| Crystal | Symmetry | System | Method | Remark | Result |
|---|---|---|---|---|---|
| Zn2GeO4 | Cmmm | - | MS2 | - | enthalpy of formation -1.58 eV per atom |
| cubic Mg₆ZnSi | Pm3̄ | - | r2SCAN | - | volume per atom 19.7 Å³/atom |
| trigonal Sn₃SeS₅ | P3m1 | (0001) biaxial strain, ε = -0.75% | GW (G0W0 from HSE06) | - | computed minimum direct band gap 2.459 eV |
| double perovskite Sr2AlTaO6 | Fm-3m | +2.4% uniaxial strain along [001], other dimensions held | PET-OMat-S (machine-learned potential) | - | lowest ω_opt(Γ) (< 0 if imaginary) -30.14 1/cm |
| HfTi2Cu3 | P-3m1 | on the lattice of HfTi2Zn3 | MS-B86bl | - | computed bandgap energy 0.00 eV |
| monoclinic ordered GeS₀.₅Te₀.₅ | Cm | (001) biaxial strain, ε = +0.5% | HSE06 | - | computed bandgap energy 0.92 eV |
| tetragonal ordered GaP₀.₅Sb₀.₅ | I4̄2d | - | LDA | - | max. Γ phonon freq. (computed cell) 363.4 1/cm |
| cubic NiSi₂ | Fm3̄m | (110) biaxial strain, ε = -1.5% | HISS | without LO-TO splitting | maximum zone-center phonon frequency (no LO-TO splitting) 373 1/cm |
| tetragonal SrTiPt | P4/nmm | - | LDA | - | enthalpy of formation -0.66 eV per atom |
| rhombohedral ordered Mg₀.₅Zn₀.₅SnO₃ | R3 | - | r2SCAN | - | lowest ω_opt(Γ) (< 0 if imaginary) 129.1 1/cm |
| trigonal Ca₂LaS₃ | P3̄m1 | - | LDA | - | volume per atom 22.3 Å³/atom |
| orthorhombic TaTi₂Mo₉ | Immm | - | r2SCAN | - | volumetric mass density 9.998 g/cm3; mean nearest-neighbour (NN) spacing 2.705 Å; lattice parameter a 4.449 Å; b-axis length 8.965 Å; length of lattice vector c 9.496 Å; average distance between Ti and its 14 nearest neighbours 2.917 Å |